amorphous In-Ga-Zn oxide (In:Ga:Zn = 3:1:2), metal with the most spin at an O vacancy holding one H (charge 0; with one electron trapped on metals) | r2SCAN (remark: not checked against measurements; a learned potential made the glass; this method's Ga and In couplings were 30 to 70% too small in two measured radicals; the isotropic part lacks core polarization; such forms are almost never the stable ones; most sites may ionize in a larger cell) | ¹¹⁵In isotropic hyperfine interaction, mean over 4 In sites 5496 MHz | A_iso(¹¹⁵In) (min. of 4 sites where that metal is In) 2301 MHz | maximum isotropic ¹¹⁵In hyperfine coupling constant among 4 sites where that atom is In 6851 MHz | 1σ spread of ¹¹⁵In A_iso over 4 sites where that metal is In 2165 MHz
a-InGaZnO4 (cooling rate 270 K/ps), In atom (neighbours O at 2.04, 2.07, 2.10, 2.19 and 2.45 Å; nearest metal Zn at 2.87 Å; 6.17 Å from the defect) at an O vacancy holding one H (charge 0; as H on metal; the missing O was bonded to 2 In and 1 Zn; nearest metals In at 2.0 Å, Zn at 2.1 Å, In at 2.6 Å, Ga at 3.2 Å and Ga at 3.3 Å) | HSE06 on r²SCAN geometries (remark: not checked against measurements; a learned potential made the glass; it may ionize in a larger cell; this method's Ga and In couplings were 30 to 70% too small in two measured radicals; the isotropic part lacks core polarization; this form is never the stable one in HSE06) | ¹¹⁵In isotropic hyperfine coupling constant 194 MHz | smallest-magnitude eigenvalue of the In-115 hyperfine matrix 191 MHz | ¹¹⁵In A-tensor principal value (middle by absolute value) 191 MHz | ¹¹⁵In HFCC (largest-magnitude principal component) 200 MHz
amorphous mixed oxide of indium, gallium and zinc in the atomic proportions 1:2:1, In atom (neighbours O at 2.10, 2.15, 2.15, 2.18, 2.20 and 2.27 Å; nearest metal In at 3.17 Å; 4.59 Å from the defect) at an O vacancy holding one H (charge 0; as H on metal; the missing O was bonded to 1 In, 2 Ga and 1 Zn; nearest metals Ga at 1.8 Å, In at 1.9 Å, Zn at 2.6 Å, Ga at 2.6 Å and In at 3.6 Å) | HSE06 on r²SCAN geometries (remark: not checked against measurements; a learned potential made the glass; this method's Ga and In couplings were 30 to 70% too small in two measured radicals; the isotropic part lacks core polarization; this form is never the stable one in HSE06) | ¹¹⁵In isotropic hyperfine coupling constant 80.2 MHz | smallest-magnitude eigenvalue of the In-115 hyperfine matrix 77.0 MHz | ¹¹⁵In A-tensor principal value (middle by absolute value) 77.4 MHz | ¹¹⁵In HFCC (largest-magnitude principal component) 86.2 MHz
amorphous indium zinc oxide with an atomic In:Zn ratio of 1:1, In atom (neighbours O at 2.07, 2.08, 2.12, 2.14 and 2.18 Å; nearest metal Zn at 3.00 Å; 4.43 Å from the defect) at an O vacancy holding one H (charge 0; as H on metal; the missing O was bonded to 2 In and 1 Zn; nearest metals Zn at 1.9 Å, In at 2.1 Å, In at 2.9 Å, In at 3.2 Å and In at 3.4 Å) | HSE06 on r²SCAN geometries (remark: not checked against measurements; a learned potential made the glass; it may ionize in a larger cell; this method's Ga and In couplings were 30 to 70% too small in two measured radicals; the isotropic part lacks core polarization; this form is never the stable one in HSE06) | ¹¹⁵In isotropic hyperfine coupling constant 113 MHz | smallest-magnitude eigenvalue of the In-115 hyperfine matrix 110 MHz | ¹¹⁵In A-tensor principal value (middle by absolute value) 110 MHz | ¹¹⁵In HFCC (largest-magnitude principal component) 120 MHz